Simulation summary

ordered GeS$_{0.5}$Te$_{0.5}$ (010) surface (space group No. 8), 4.0 Å slab
functional: PBE0@PBE
E$_{vac}$ − E$_{CBM}$: 3.37 eV

PtPBr (space group No. 156), atomically thin sheet, 5 layers thick
functional: DFT (LDA)
remark: doubtful
E$_{vac}$ − E$_{CBM}$: 4.90 eV

romarchite (tin monoxide), atomically thin sheet, 5 layers thick
functional: DFT (LDA)
E$_{vac}$ − E$_{CBM}$: 4.12 eV
experiment: SnO (P4/nmm): electron affinity = 3.8 eV (printed film about 4 nm thick, UPS)

ordered Mg$_{0.25}$Zn$_{0.75}$S$_{0.5}$Se$_{0.5}$ (11$\bar{2}$0) surface (space group No. 156), 10.0 Å slab
functional: DFT-HSE06
E$_{vac}$ − E$_{CBM}$: 3.30 eV

ordered In$_{0.5}$Ga$_{0.5}$S (space group No. 160), atomically thin sheet, layer count 1
functional: HSE06@PBE
remark: doubtful
E$_{vac}$ − E$_{CBM}$: 4.21 eV

alpha-cristobalite silica (001) surface (space group No. 92), 8.8 Å slab
functional: DFT-PBEsol
E$_{vac}$ − E$_{CBM}$: 4.42 eV
experiment: SiO2 (amorphous): electron affinity = 0.9 eV (300 K, approximate)

strontium calcium fluoride SrCa$_2$F$_6$ (space group No. 139), (100) surface, 5.9 Å slab
functional: PBE+D3(BJ)
E$_{vac}$ − E$_{CBM}$: 0.91 eV

Bi4Te3S3, sheet
functional: DFT-r2SCAN
E$_{vac}$ − E$_{CBM}$: 5.04 eV

tungsten disulfide, atomically thin sheet
functional: HSEsol
E$_{vac}$ − E$_{CBM}$: 3.86 eV

calcium hydride chloride (11$\bar{2}$0) surface (space group No. 194), 3.8 Å slab
functional: DFT-PBE
E$_{vac}$ − E$_{CBM}$: 2.51 eV

lithium magnesium arsenide LiMgAs (space group No. 216), (110) surface, 6.6 Å slab
functional: DFT-PBE
E$_{vac}$ − E$_{CBM}$: 3.34 eV

GeSi2N4 (space group P21/m), (010) surface, 7.4 Å film
functional: PBE+D3(BJ)
E$_{vac}$ − E$_{CBM}$: 4.81 eV

α-alane (aluminum hydride), (11$\bar{2}$0) surface, 11.2 Å slab
functional: PBEsol+D3(BJ)
E$_{vac}$ − E$_{CBM}$: 4.88 eV

HfTiO4 (space group C2/m), (100) surface, 18.3 Å film
functional: r2SCAN+D3(BJ)-ATM
E$_{vac}$ − E$_{CBM}$: 3.40 eV

ordered Hf$_{0.75}$Zr$_{0.25}$SSe (space group No. 156), atomically thin sheet, 2 layers thick
functional: PBE0@PBE
remark: doubtful
E$_{vac}$ − E$_{CBM}$: 4.40 eV

vacancy-ordered double perovskite cesium hexachlorostannate (110) surface, 14.6 Å slab
functional: DFT-r2SCAN
E$_{vac}$ − E$_{CBM}$: 4.29 eV

ordered Sb$_2$Se$_{1.5}$Te$_{1.5}$ (space group No. 8), atomically thin sheet, 3 layers thick
functional: HSE06@PBE
remark: doubtful
E$_{vac}$ − E$_{CBM}$: 4.19 eV

barium phosphide Ba$_3$P$_4$ (space group No. 43), (010) surface, 18.3 Å slab
functional: DFT-r2SCAN
E$_{vac}$ − E$_{CBM}$: 2.25 eV

InGa$_2$PAs$_2$ (11$\bar{2}$0) surface (space group No. 156), 6.1 Å slab
functional: PBE+D3(BJ)
E$_{vac}$ − E$_{CBM}$: 4.70 eV

germanium (111) surface, 10.0 Å slab, dangling bonds saturated with H
functional: DFT (LDA)
E$_{vac}$ − E$_{CBM}$: 3.37 eV

ordered In$_{0.25}$Al$_{0.75}$N (11$\bar{2}$0) surface (space group No. 156), 8.0 Å slab
functional: DFT (LDA)
E$_{vac}$ − E$_{CBM}$: 4.21 eV

lanthanum yttrium oxide (010) surface (space group No. 11), 5.6 Å slab
functional: HSE06@PBE
E$_{vac}$ − E$_{CBM}$: 1.09 eV

w-boron nitride (10$\bar{1}$0) surface, 4.4 Å slab
functional: HSE06@PBE
E$_{vac}$ − E$_{CBM}$: 1.02 eV
experiment: BN (cubic, F-43m): electron affinity = -0.3 eV

SnPtS$_2$Se$_2$ (space group No. 6), atomically thin sheet, 3 layers thick
functional: DFT (LDA)
remark: doubtful
E$_{vac}$ − E$_{CBM}$: 5.63 eV